DFT results

formula  space group  case  functional  remark  result
IrSF  #156  -  r²SCAN+rVV10  -  volume per atom 15.2 Å3/atom
ZrHfS3Te  #156  biaxial ε∥ = +0.75%, (0001) plane  optB86b-vdW  -  volume per atom 24.3 Å3/atom
Nb5TaAs2P4  #44  biaxial ε∥ = -3%, (001) plane  DFT (PBEsol)  -  ΔE vs. the undeformed cell 34.42 meV atom⁻¹; average of the two in-plane principal stresses (tension taken as positive) -11.23 GPa
In3GaAs2Bi2  #25  -  DFT (r2SCAN)  without LO-TO splitting  highest optical phonon frequency at Γ 210 cm^-1
CsMgCuSe2  Cmme  -  hybrid DFT (HSE06)  -  volume per atom 29.6 Å3/atom
ZrSn2Se6  #148  -  r²SCAN+D3(BJ)  without LO-TO splitting  highest optical phonon frequency at Γ 249 cm^-1
Ga3RuAl2  #166  at the lattice parameters of Mg2RuGa3  hybrid DFT (HSE06)  -  mean density of states in a window of roughly ±0.2 eV centred on EF 0.429 states/eV per atom
SnTiScN  #187  -  HISS  -  mean density of states in a window of roughly ±0.2 eV centred on EF 0.390 states/eV per atom
InSeS  P21/c  -  PBEsol+D3(BJ)  -  theoretical band gap Eg 1.17 eV
ZnCdMg2SeS3  #8  -  HISS  -  theoretical band gap Eg 3.28 eV
Cu2HfY  #123  -  DFT (r2SCAN)  -  ΔEf -0.16 eV/atom
MoIr2Cu  P4/mmm  -  RPA@r²SCAN  -  ΔEf -0.09 eV/atom